First-principles data

r2SCAN meta-GGA predicts that the (0001) surface of BaSr2PbF8 [R-3m] has a surface energy σ of 0.39 J/m^2.
r²SCAN+rVV10 predicts that Bi6MoO12 [R-3, #148] has an elongation of the crystal's equilibrium form of 1.53, a flatness of the crystal's equilibrium form of 1, an area fraction of the dominant facet family in the Wulff shape of 54 %, a surface energy weighted by Wulff facet area fractions of 0.50 J/m^2, a 5 nm particle formation energy of -1.472 eV/atom and a degree of sphericity of the equilibrium crystal habit of 0.897.
r2SCAN meta-GGA predicts that stannite-type Cu2CdGeTe4(102) has a surface energy σ of 0.37 J/m^2.
r2SCAN meta-GGA predicts that Y3Ni2Al9 [Immm] has a mean atomic volume of 18.0 Å³ per atom.